DFT results

Crystal, Symmetry, Functional, Result
NbSI2, No. 1, "r2SCAN+rVV10, at 0 K, by one route", spontaneous polarisation 38.8 μC/cm²
BiAsO2S, No. 14, r2SCAN+D4, formation energy -0.96 eV per atom